Calculated properties

| formula | symmetry | theory | elastic constant C11 [GPa] | elastic constant C12 [GPa] | elastic constant C13 [GPa] | elastic constant C33 [GPa] | elastic constant C44 [GPa] |
|---|---|---|---|---|---|---|---|
| BeSiN2 | P-6m2 | PET-MAD-S 1.6 (machine-learned potential) | 341.5 | 529.9 | -16.71 | 171.6 | -1.11 |